Simulation summary

At the GW (G0W0@r2SCAN) level, selenium dioxide (space group P4<sub>2</sub>/mbc) shows a calculated smallest direct band-gap energy E<sub>g</sub>,dir of 6.10 eV, a quasiparticle renormalization factor Z at the VBM of 0.76, a QP renormalization factor Z<sub>CBM</sub> of 0.81, a calculated electronic band gap E<sub>g</sub> with SOC included of 5.81 eV and a calculated smallest direct gap including spin–orbit coupling (SOC) of 6.09 eV.
According to DFT-r2SCAN, Ag4SnF10 (space group I4/m) has an average net Bader charge per Ag atom of 1.09 e, an average net Bader charge per Sn atom of 2.82 e and an average net Bader charge per F atom of -0.72 e.
At the DFT-r2SCAN level, Sc<sub>8</sub>MnAl<sub>2</sub> (space group Immm) shows a magnetisation μ<sub>0M</sub> of 0.096 T and a spin polarization at E<sub>F</sub> of 48 %.
According to DFT-r2SCAN, La<sub>4</sub>ZnSi (space group F-43m) has a d<sub>NN</sub>(La–Si) of 3.02 Å and a d<sub>NN</sub>(La–Zn) of 3.33 Å.
According to r2SCAN+rVV10, C<sub>14</sub>H<sub>12</sub>N<sub>2</sub>O<sub>2</sub> (space group Pc) has a calculated direct band gap deformation potential ∂E<sub>g</sub>,dir/∂ln V of -0.61 eV and a bulk modulus of 10.9 GPa.
At the r2SCAN+rVV10 level, Sr2LaSb2 (space group P-3m1) shows a formation enthalpy of -1.12 eV atom⁻¹.
According to DFT-r2SCAN, LaTcNiSi<sub>2</sub> (space group I-4m2) has an average net Bader charge per La atom of 1.53 e, an average net Bader charge per Tc atom of -0.77 e, an average net Bader charge per Ni atom of -0.42 e and an average net Bader charge per Si atom of -0.17 e.
At the DFT-r2SCAN level, TlPdInF<sub>6</sub> (space group C2) shows an energy above hull (E<sub>hull</sub>) of 104 meV/atom, a cohesive energy of the solid of 3.62 eV atom⁻¹, a ρ of 5.27 g/cm^3 and a SOC-corrected formation energy of -2.056 eV atom⁻¹.